First-principles data

GGA-PBEsol gives Cu₇Si (Fm3̄m) (remark: doubtful: the k-mesh, or the interpolation on it, may be too coarse) a density of states N(E) averaged over approximately E_F ± 0.2 eV of 0.279 states/eV per atom.
SG4 gives CuNiZrSi₂ (I4̄m2) a density of states N(E) averaged over approximately E_F ± 0.2 eV of 0.278 states/eV per atom.
HSE06 predicts that YSr₂S₃ (P3̄m1) has a density of states N(E) averaged over approximately E_F ± 0.2 eV of 0.223 states/eV per atom.
HSE06 gives InZnTi₄C₂ (P6̄m2) a density of states N(E) averaged over approximately E_F ± 0.2 eV of 0.387 states/eV per atom.
SCAN+rVV10 gives SnTaS₃Se (P3m1) a density of states N(E) averaged over approximately E_F ± 0.2 eV of 0.416 states/eV per atom.
HSE06 predicts that AlSr₃O (Pm3̄m) (lattice parameters set to Sr₃InO values) has a density of states N(E) averaged over approximately E_F ± 0.2 eV of 0.742 states/eV per atom.
TM gives Sn2Pb3Si3 (Cmm2) (+1% biaxial strain in the (001) plane) a density of states N(E) averaged over approximately E_F ± 0.2 eV of 0.162 states/eV per atom.
rev-vdW-DF2 predicts that InAg₃Sr₂ (Cm) (at 3 GPa) has a density of states N(E) averaged over approximately E_F ± 0.2 eV of 0.573 states/eV per atom.
HSE06 predicts that VTiSeTe₃ (P3m1) has a density of states N(E) averaged over approximately E_F ± 0.2 eV of 0.174 states/eV per atom, a spin polarization around the Fermi energy of 43.20 % and a maximum site-projected spin moment of 1.513 Bohr magnetons.
GGA-PBEsol gives Al₂TaTi (Cmmm) a density of states N(E) averaged over approximately E_F ± 0.2 eV of 0.618 states/eV per atom, an average Fermi velocity of 4.314 10⁵ m/s, a Voigt–Reuss–Hill shear modulus of 71.88 GPa, a VRH Young's modulus of 184.9 GPa, an orientationally averaged unscreened plasma frequency of 5.223 eV and a directionally averaged resistivity–mean free path product of 9.637 10⁻¹⁶ Ω m².
LDA predicts that RuLaGe (P6₃/mmc) has a density of states N(E) averaged over approximately E_F ± 0.2 eV of 0.749 states/eV per atom.
GGA-PBEsol predicts that ZrSc₂N₃ (Immm) (under uniaxial strain of -1% in the [010] direction) has a density of states N(E) averaged over approximately E_F ± 0.2 eV of 0.184 states/eV per atom, an E_strained − E_unstrained of 1.687 meV/atom and a uniaxial stress (tension positive) of -4.877 GPa.
AM05 gives Ti₂GeSi₂ (Immm) a density of states N(E) averaged over approximately E_F ± 0.2 eV of 0.312 states/eV per atom.
r²SCAN predicts that Al₂Mo₃Ti₂Ta (C2) has a density of states N(E) averaged over approximately E_F ± 0.2 eV of 1.049 states/eV per atom.
HSE06 gives Mo3IrPt2 (P4/mmm) a density of states N(E) averaged over approximately E_F ± 0.2 eV of 0.506 states/eV per atom.
HSE06 gives TiW₂Ta₃ (P3m1) a density of states N(E) averaged over approximately E_F ± 0.2 eV of 0.834 states/eV per atom.
GGA-PBEsol gives inverse Heusler CoFe₂Si (F4̄3m) a density of states N(E) averaged over approximately E_F ± 0.2 eV of 0.416 states/eV per atom, an average Fermi velocity of 4.035 10⁵ m/s, a spin polarization around the Fermi energy of 47.36 % and a maximum site-projected spin moment of 2.623 Bohr magnetons.
GGA-PBEsol predicts that Ni₄SeTe₃ (R3m) has a density of states N(E) averaged over approximately E_F ± 0.2 eV of 0.885 states/eV per atom.
GGA-PBEsol gives LaNiZn4 (P-6m2) a density of states N(E) averaged over approximately E_F ± 0.2 eV of 0.567 states/eV per atom, an orientationally averaged unscreened plasma frequency of 4.446 eV, an intraband plasma energy for polarisation parallel to the basal plane of 4.179 eV, a c-axis Drude plasma frequency of 4.937 eV, a directionally averaged resistivity–mean free path product of 12.95 10⁻¹⁶ Ω m² and an in-plane ρ_0 × λ (⊥ c) of 14.14 10⁻¹⁶ Ω m².
HISS gives Sn₇C (Amm2) a density of states N(E) averaged over approximately E_F ± 0.2 eV of 0.185 states/eV per atom.
SOGGA gives rock-salt scandium monosulfide (Fm3̄m) (uniaxially strained by -2.25% along [001], zero transverse strain) a density of states N(E) averaged over approximately E_F ± 0.2 eV of 0.476 states/eV per atom, an average Fermi velocity of 7.857 10⁵ m/s, an E_strained − E_unstrained of 8.878 meV/atom and a uniaxial stress (tension positive) of -7.516 GPa.
GGA-PBEsol gives WGeSi (P6̄2m) a density of states N(E) averaged over approximately E_F ± 0.2 eV of 0.574 states/eV per atom.
OFR2 predicts that Ir₅Ta₃ (Amm2) (at 3 GPa) has a density of states N(E) averaged over approximately E_F ± 0.2 eV of 0.550 states/eV per atom.
HSE06 predicts that Mg2AuIn (Cmmm) has a density of states N(E) averaged over approximately E_F ± 0.2 eV of 0.235 states/eV per atom and an average Fermi velocity of 13.13 10⁵ m/s.